Calculated properties

1. monoclinic Pt$_{4}$CuGa (#12), (100) surface plane, 11.0 Å thin film: mBEEF (remark: doubtful: it includes the strain energy of another functional's geometry) surface energy 1.70 J/m2
2. orthorhombic MgCd$_{2}$Hg$_{2}$Te$_{5}$ (#44), (010) surface plane, 9.2 Å thin film: DFT (PBEsol) surface energy 0.24 J/m2
3. trigonal SrY$_{2}$S$_{3}$ (#164), (11-20) surface plane, 4.0 Å thin film: r2SCAN meta-GGA surface energy 1.01 J/m2
4. rhombohedral La$_{3}$ZnN (#167), (11-20) surface plane, 10.6 Å thin film: HSE06 hybrid DFT (remark: doubtful: it includes the strain energy of another functional's geometry) surface energy 0.99 J/m2